Calculated properties

tetragonal LiHg2BSe4 in I-4, no. 82, (001) biaxial strain, ε = -3%; optB88-vdW; E_strained − E_unstrained: 8.405 meV atom⁻¹; ⟨σ∥⟩ (tension positive): -1.960 GPa
tetragonal MgVGe in P4/nmm, no. 129; BLYP; ΔHf: -0.23 eV/atom
triclinic MgIn2Se2S2 in P1, no. 1; r²SCAN; relative permittivity εr (electronic contribution, averaged over directions): 5.339; long-wavelength refractive index n∞ averaged over polarisation directions: 2.311
rhombohedral NaHSe in R-3m, no. 166; mTASK (remark: doubtful); hole conductivity effective mass (directional harmonic mean): 1.045 m0
monoclinic N2Se3O2 in C2/c, no. 15; GGA-PBEsol; computed direct band gap: 0.433 eV
monoclinic Sn5Pb3Si2 in Cm, no. 8; LDA; electronic DOS in a window of about ±0.2 eV centered on the Fermi energy: 0.149 states/eV per atom
HgZnSTe in I212121, -0.75% uniaxial strain along [001]; LDA; atomic volume: 25.6 A^3/atom
hexagonal MoAl3 in P63/mmc, no. 194; GGA-PBEsol; ΔHf: -0.14 eV/atom
tetragonal Co2NiAl in P4/mmm, no. 123, under 12 GPa; EAM (force field) (remark: doubtful: it relaxed to a cell whose proportions differ from the given one's by over 8%); atomic volume: 11.4 A^3/atom
tetragonal Li2CdGeSe4 in I-42m, no. 121; GGA-PBEsol; atomic volume: 21.5 A^3/atom
fcc Au, uniaxially strained by -0.75% along [111]; r²SCAN+D4 (remark: doubtful: the k-mesh, or the interpolation on it, may be too coarse); E_strained − E_unstrained: -0.166 meV atom⁻¹; uniaxial normal stress (compression negative): 0.136 GPa
trigonal In3AlAs2Bi2 in P3m1, no. 156; r²SCAN; ΔHf: -0.18 eV/atom